Task: estimate the optB88-vdW//r2SCAN+rVV10 result for the reaction O-H* + InCp → O-In* + CpH (InCp = (cyclopentadienyl)indium) on non-crystalline SiO2 with 4.1 surface OH groups per square nanometer (cell footprint 1.45 nm²) (remark: r2SCAN+rVV10 missed its lab check on barriers; one patch of a glass that a learned potential made; the adsorbed and transition states count from slightly different forms of the surface; the slab has a lower form).
Answer: surface reaction barrier starting from the adsorbed state 0.82 eV

Task: estimate the rev-vdW-DF2//r2SCAN+rVV10 result for the etch step (*Si)2(*SiH)SiH + HBr(g) → (*Si)2(*SiH)SiBr + H2(g) (HBr replacing H) on (2×1)-reconstructed Si(100) carrying one H on every dimer atom (simulation cell with a 1.18 nm² cross-section parallel to the surface) (remark: r2SCAN+rVV10 missed its lab check on barriers).
Answer: E(TS) − E(adsorbed state) 1.06 eV, TS energy relative to separated reactants 0.88 eV, E_a,rev (from the adsorbed products) 1.85 eV and overall activation energy with desorption included, taken as the largest climb from any state to a later one 1.06 eV